With r²SCAN, we obtain for a defect pair of an O interstitial and Al substituting for Ga (O_i–Al_Ga) in beta-Ga2O3 (C2/m) (net charge 0, Ga and O sites with Ga–O bond lengths of 1.94–2.07 Å (×6) and 1.84–1.94 Å (×3) respectively) (remark: such values missed their lab check) an initial-state O 1s core-level binding energy shift relative to the pristine crystal for an atom 0.9 Å from the defect center of 1.58 eV, an initial-state O 1s core-level binding energy shift relative to the pristine crystal for an atom 1.4 Å from the defect center of 0.97 eV, an initial-state O 1s core-level binding energy shift relative to the pristine crystal for an atom 2.0 Å from the defect center of 0.16 eV, an initial-state O 1s core-level binding energy shift relative to the pristine crystal for an atom 2.1 Å from the defect center of -0.07 eV, an initial-state O 1s ΔBE referenced to the defect-free host (1 atom, distance to defect center 2.6 Å, algebraic minimum over 2 nonequivalent sites at that distance) of -0.21 eV and an initial-state O 1s core-level binding energy shift relative to the pristine crystal for an atom 2.6 Å from the defect center (higher value of 2 inequivalent site types at that distance) of -0.11 eV.